Formula & Space group & Case & Method & Remark & ⁷³Ge A-tensor principal component with the smallest absolute value [MHz] & ⁷³Ge principal hyperfine coupling constant of intermediate magnitude [MHz] & Germanium-73 hyperfine interaction along the principal axis of strongest coupling [MHz] \\
\hline
rutile GeO2 & P42/mnm & Cd on Ge's site, charge -1, spin 1/2, about D2h symmetry, nucleus: Ge with 6 O at 1.79 to 1.93 Å, 3.48 Å from the atom with the most spin, mean of 4 alike & HSE06 & the isotropic part lacks core polarization & 0.58 & 0.67 & 0.71 \\
Ge & - & V_Ge-Bi_Ge complex, at the measured lattice, charge -2, spin 1/2, about Cs symmetry, nucleus: Ge with 3 Ge at 2.47 to 2.52 Å, with the most spin, mean of 2 alike & HSE06 & probably depends on the cell's size; sensitive to the k-mesh; the isotropic part lacks core polarization & -129 & -130 & -151 \\
zinc-blende SiGe & F-43m, #216 & Pt_Si, an ordered alloy, charge +1, spin 1/2, about C3v symmetry, nucleus: Ge with 4 Si at 2.40 Å, 6.01 Å from the atom with the most spin, mean of 3 alike & HSE06 & sensitive to the k-mesh; the isotropic part lacks core polarization & -5.18 & -5.36 & -10.6 \\